DFT results

Compound; System; Method; Remark; Spin splitting of the valence band edge (minority minus majority) [eV]; Spin splitting of the conduction band edge (minority minus majority) [eV]
vanadium-doped R3m InGaZnO4 with a dopant concentration of 1.4×10²¹ cm⁻³ (11.1% of the zinc sites); crystal with Ga and Zn in separate layers, periodic array of neutral dopants, at the undoped r2SCAN lattice, no spin-orbit coupling; HSE06 on r2SCAN geometries; "not checked against measurements; unreliable, as the coarse k-mesh may polarize the carriers falsely"; 0.007; 0.011
2H-MoS2 (P63/mmc) doped on the S site to Sb/(Sb + S) = 6.25% (2.3×10²¹ cm⁻³); bulk layered crystal, periodic array of neutral dopants, at the undoped r2SCAN+rVV10 lattice, no spin-orbit coupling; HSE06 on r2SCAN+rVV10 geometries; "not checked against measurements; unreliable, as the coarse k-mesh may polarize the carriers falsely; its carriers just fill a band of the ordered array, and might be free in a random alloy"; 0.079; 0.050